Simulation summary

Formula	Space group	Case	Functional	Remark	Result
single-layer MoS₂ with an amorphous HfO₂ overlayer	-	O atom (bonded to 3 Hf at 2.02 to 2.25 Å; 1.9 Å from the defect's centre; 4.9 Å into the amorphous HfO2 from the interface) at an O vacancy (charge +2; 5.1 Å into the amorphous HfO2 from the interface) in a stack	PBEsol ΔSCF on HSE06+D3(BJ) geometries	atoms' shifts narrowly missed their lab check; one small model of the interface; includes a wider rearrangement of the stack	O 1s CLS vs. the same atom with the defect absent 0.55 eV; initial-state component of the O 1s CLS vs. the same atom in the defect-free cell 0.59 eV; final-state contribution to the O 1s core-level shift relative to the same atom without the defect -0.04 eV
β-Ga2O3	C2/m	Ca on Ga's site, on the Ga site with 6 O neighbours at a mean 2.00 Å, net spin 1 μB at charge 0 and 0 μB at charge -1	DFT (r2SCAN)	from an extrapolated curve; such values missed their lab check	structural relaxation energy of the q = 0 state from the atomic positions of the q = -1 state 0.35 eV; Huang–Rhys factor for lattice relaxation after the charge-state change -1 → 0, evaluated in charge state 0 5.5
reaction H2* → 2 H* on Al/Ir-terminated IrAl(110) precovered with 3.9 Al per nm²	-	1.02 nm² surface supercell	optB88-vdW//rev-vdW-DF2	the same calculation in rev-vdW-DF2 missed its lab check on clean surfaces' barriers; the clean surface's value is doubtful; it binds differently on the clean surface	change in transition-state energy from the clean surface, with both energies relative to the gas 1.04 eV
clean Ge(100)-p(2×2) surface with asymmetric dimers	-	N atom (bonded to N and C, and to Ge of the surface) of intact adsorbed benzotriazole, θ = 0.78 nm⁻²	r2SCAN on r2SCAN+rVV10 geometries	less sure, as electrons probably drifted into a level that the hole pulls down	Bader charge on core-ionised N, counting the hole's positive charge -0.85 e; adsorbate Bader electron gain in the core-hole state (overstates charge transfer) 0.35